Simulation summary

At the HSE06 hybrid DFT level, a single O vacancy in the near-interface region of an amorphous SiO₂/(2̄01)-oriented β-Ga₂O₃ structure (1.0 Å into the β-Ga2O3 from interface 1, at a site bonded to 3 Ga) (remark: one site in one model; a metastable level; this method missed its lab check) shows a Fermi-level position of the +2/+1 charge-state crossover above the β-Ga₂O₃ VBM of 2.64 eV, a transition level below conduction band of β-Ga2O3 (+2/+1) of 1.56 eV, an ε(+2/+1) − E_VBM, a-SiO₂ of 3.49 eV, a trap level (+2/+1) below EC of a-SiO₂ of 3.98 eV, a Fermi-level position of the +1/0 charge-state crossover above the β-Ga₂O₃ VBM of 2.27 eV and a transition level below conduction band of β-Ga2O3 (+1/0) of 1.93 eV.
At the r2SCAN meta-GGA level, a Ga atom (bonded to 4 O; 3.54 Å from the defect) at an O vacancy (charge +2; the missing O was bonded to 2 In, 1 Ga and 1 Zn; nearest metals Ga at 1.6 Å, Zn at 1.9 Å, In at 2.5 Å, In at 2.7 Å and In at 3.3 Å) in amorphous In-Ga-Zn oxide (In:Ga:Zn = 2:1:2) (remark: not checked against measurements; a learned potential made the glass; includes a lasting rearrangement of the glass; without the cell's charged background, about 0.2 eV higher per unit of positive charge; with the core hole its sign may differ) shows an initial-state ΔBE(Ga 1s) vs. the Ga mean in the defect-free film of 0.88 eV and an initial-state ΔBE(Ga 1s) vs. the same atom without the defect of 0.75 eV.
According to HSE06 hybrid DFT, a Te-for-As substitution neighboring an O-for-As substitution in GaAs (charge +1, spin 1/2, about C1 symmetry, nucleus: Ga with 4 As at 2.45 Å, 4.05 Å from the atom with the most spin, the lower in isotropic coupling's size of 2 such) (remark: this charge is never the stable one) has a spin density integrated over the atom's Voronoi cell of 0.024 electrons, a s-orbital spin population in the atom's PAW sphere of 0.008 electrons, a Np↑ − Np↓ in the atom's PAW sphere of 0.011 electrons and a d-projected spin magnetization within the atom's PAW sphere of 0.003 electrons.
According to HSE06 hybrid DFT, a Sn-for-Si substitution neighboring a P-for-Si substitution in α-quartz SiO₂ (net spin 0 μB at charge +1 and 1 μB at charge 0) (remark: one vibration describes it poorly; such values missed their lab check) has a Huang–Rhys S of the final charge state +1 after a vertical transition at the geometry of charge state 0 of 93, a ħΩ (charge +1, +1/0 configuration coordinate) of 20 meV, a Huang–Rhys S of the final charge state 0 after a vertical transition at the geometry of charge state +1 of 58, a ħΩ (charge 0, +1/0 configuration coordinate) of 25 meV, a PL FWHM (0 K, electron capture, initial charge +1) of 0.49 eV and an emission FWHM at 0 K for hole capture in charge state 0 of 0.62 eV.
According to HSE06 ΔSCF on r2SCAN+rVV10 geometries, a C atom (bonded to 3 H and O; C-O 1.43 Å; one of 3 alike) of intact adsorbed Ti(OMe)4 on hydroxylated monoclinic HfO₂(1̄11) surface (2.3 terminal OH/nm², 2.3 bridging OH/nm²) (coverage 0.76 per nm²) (remark: its lab check passed, but had no case like this; a bond of the surface opens) has a C 1s binding energy (referenced to the vacuum level of the adsorbate-free surface, calibrated to one measured line) of 291.89 eV.
According to r2SCAN meta-GGA, O interstitial in 3:1:2 (In:Ga:Zn) amorphous In-Ga-Zn oxide (charge -1, with O bonded to Ga at 1.80 Å, Zn at 1.97 Å, In at 2.14 Å) (remark: a learned potential made the glass) has a Bader charge on that O atom of -1.28 e.
At the PBEsol at r2SCAN's lattice level, an O-for-P substitution neighboring a N-for-P substitution in InP (charge +1, Cs symmetry) (remark: the structure may be metastable in r2SCAN) shows a minimum N-In bond distance at the defect in the 64-site cell with one k-point of 2.169 Å and an average O–In bond length (3 bonds of the defect O, 64-site supercell, single k-point) of 2.209 Å.
At the HSE06 hybrid DFT level, a Sc-for-Zr substitution neighboring an Al-for-Zr substitution in baddeleyite (ZrO₂) (charge -1, spin 1/2, about C1 symmetry, nucleus: Sc with 7 O at 2.06 to 2.37 Å, part of the defect, 2.37 Å from the atom with the most spin) (remark: this charge is never the stable one) shows a spin density integrated over the atom's Voronoi cell of -0.007 electrons, a s-orbital spin population in the atom's PAW sphere of -0.001 electrons, a Np↑ − Np↓ in the atom's PAW sphere of -0.002 electrons and a d-projected spin magnetization within the atom's PAW sphere of -0.006 electrons.
According to RPBE//rev-vdW-DF2, the reaction Ru(CH2CHCHCH2)(PhEt)* → Ru(CH2CHCCH2)(PhEt)* + H* on Ru(10-15) precovered with 5.9 NH per nm² (1.69 nm² cell, PhEt: ethylbenzene) (remark: the layer rearranges into a higher form than its reference, and a lower one may exist; the search may have missed a lower arrangement of the layer) has a transition-state energy relative to the gas-phase reactant of 1.96 eV.
According to r2SCAN meta-GGA, a HfB₂(101̄0) slab (space group P6/mmm) (AlB2-type structure, 16.3 Å slab, relaxed in the 1×1 cell, cut between atomic planes 0.91 Å apart, with Hf outermost on one side and B on the other, on the side cut with B outermost, for the Hf atom 1.54 Å below the outermost atom) (remark: r2SCAN probably overstates the clean faces' magnetism) has an atomic displacement along the outward surface normal from the bulk-truncated position of -0.02 Å, an in-plane shift Δr∥ from the bulk lattice site of 0.00 Å, a Bader charge of 1.65 e and a d_min(Hf-B) of 2.323 Å.
According to rev-vdW-DF2 on r2SCAN+rVV10 geometries, the reaction Si-O + H2 → Si-H + H-O of one molecule with one Si-O bond in ZrSiO₄ glass (at one 1.59 Å bond picked for a low transition state, with the attacked Si bonded to 4 O, and the leaving O to 1 Si and 1 Zr at an angle of 126° to the bond) (remark: the same calculation in r2SCAN+rVV10 missed its lab check on reaction energies; a learned potential made the glass; other bonds change too; the search is unsure in glasses with a metal; the attacked bond doesn't fully break) has an E(product) − E(empty glass) − E(free molecule) of 1.02 eV.
According to r2SCAN ΔSCF on r2SCAN+rVV10 geometries, a surface Cu atom (bonded to H and 8 Cu; level with the adsorbate-free surface's top heavy atom; one of 4 alike) beside reacted trisilylamine (split into H8NSi3 (on Cu) and H (on Cu)) on bare Cu(100) (coverage 0.99 per nm²) (remark: its lab check passed, but had no case like this; other products may be lower) has a Cu 2p3/2 BE (vs. EF, one-point calibration to experiment) of 932.65 eV, a Cu 2p3/2 relative binding energy (substrate line set to zero) of -0.16 eV, an initial-state term of ΔEB(Cu 2p3/2) relative to the substrate line of -0.39 eV and a Cu 2p3/2 final-state shift vs. the substrate line of 0.23 eV.
At the r2SCAN meta-GGA level, Fe migration by the vacancy mechanism in ScAl (space group Pm-3m) (on Al's site, paired with a vacancy of Al, rich limits set by the pure elements or spontaneous vacancies, ignoring other compounds) (remark: this method missed its lab check; the whole cell distorts, so it may depend on the cell's size; an upper bound; diffusion in real samples may be far faster) shows an activation energy for diffusion including vacancy formation in the scandium-rich limit of 3.26 eV and an activation energy for diffusion including vacancy formation in the aluminum-rich limit of 4.24 eV.
At the r2SCAN molecular dynamics level, the Al primary knock-on atom (PKA) in AlSb (space group F4̄3m) (bonded to 4 Sb, 144-atom cell at 0 K, kicked along [0.34 0.92 -1], 49° from pointing at a bonded neighbour, on a line that passes 1.1 Å from the Al atom 4.2 Å ahead, one trajectory after a recoil of 7.57 eV) shows an excess potential energy over the defect-free crystal at t = 4.38 fs of 0.36 eV, an excess potential energy over the defect-free crystal at t = 5.94 fs of 0.61 eV, an excess potential energy over the defect-free crystal at t = 7.54 fs of 0.92 eV, an excess potential energy over the defect-free crystal at t = 10.84 fs of 1.61 eV, an excess potential energy over the defect-free crystal at t = 16.18 fs of 2.45 eV and an excess potential energy over the defect-free crystal at t = 23.86 fs of 2.62 eV.
According to HSE06 hybrid DFT, a Te substitutional neighboring a Bi substitutional in Si (in its lowest form at each charge) (remark: the pair may not be bound) has a thermodynamic transition level ε(+3/+1) relative to the valence band maximum at a hydrostatic volumetric strain of -1.5% of 0.078 eV, a thermodynamic transition level ε(+3/+1) relative to the valence band maximum at a hydrostatic volumetric strain of +1.5% of 0.103 eV, a (+3/+1) charge transition level above the VBM at -1% strain under uniaxial stress along [110], most favorable defect orientation of 0.005 eV and a (+3/+1) charge transition level above the VBM at +1% strain under uniaxial stress along [110], most favorable defect orientation of 0.049 eV.
According to HSE06 hybrid DFT, a Ti-for-Al substitution neighboring a Li-for-Al substitution in AlN (charge 0, spin 1/2, about Cs symmetry, nucleus: N with 3 Al at 1.82 to 1.84 Å and 1 Li at 1.94 Å, 3.33 Å from the atom with the most spin, mean of 2 alike) has a ¹⁴N isotropic hyperfine coupling constant of 3.17 MHz, a ¹⁴N anisotropic hyperfine constant b (A∥ = a + 2b) of 1.95 MHz, a spin density integrated over the atom's Voronoi cell of 0.036 electrons, a s-orbital spin population in the atom's PAW sphere of 0.002 electrons and a Np↑ − Np↓ in the atom's PAW sphere of 0.026 electrons.